4H-carborundum, C(Si)-S(C), 4H polytype, charge 0, on the C site with 4 Si at 1.88 to 1.90 Å and the Si site with 4 C at 1.88 to 1.89 Å, atom: S with 3 Si at 2.13 to 2.14 Å and 1 C at 2.65 Å, part of the defect | r2SCAN ΔSCF (remark: such values missed their lab check, which had only other elements) | ΔEB(S 2p) relative to S_C (q = +2): -1.82 eV | S 2p initial-state CLS vs. S_C (q = +2): -1.93 eV | final-state relaxation contribution to the S 2p BE shift (reference: S on the C sublattice at charge +2): 0.11 eV
monoclinic hafnium dioxide, F(O)-S(O), charge -1, on the O site with 3 Hf at 2.04 to 2.14 Å, atom: S with 4 Hf at 2.36 to 2.68 Å, 5 O at 2.56 to 2.99 Å and 1 F at 2.65 Å, part of the defect | PBEsol ΔSCF on r2SCAN geometries (remark: such values missed their lab check, which had only other elements) | ΔEB(S 2p) relative to S_O (q = 0): -0.16 eV
cubic zinc(II) sulfide, Ge(Zn) center, charge 0, atom: S with 3 Zn at 2.31 to 2.32 Å and 1 Ge at 2.57 Å, 2.6 Å from the defect | r2SCAN ΔSCF (remark: such values missed their lab check, which had only other elements) | S 2p core-level shift relative to the perfect crystal: -0.41 eV | initial-state term of ΔEB(S 2p) (defective minus perfect crystal): -0.15 eV | final-state contribution to the S 2p core-level shift relative to the perfect crystal: -0.26 eV
c-elemental silicon, S(Si)-Ni(i), charge +2, atom: S with 1 Ni at 2.16 Å and 3 Si at 2.31 to 2.55 Å, part of the defect | PBEsol ΔSCF on r2SCAN geometries (remark: such values missed their lab check, which had only other elements; one k-point can split like atoms by about 0.3 eV; less sure, as charge may have moved towards the hole) | ΔEB(S 2p) relative to S_Si (q = 0): 0.92 eV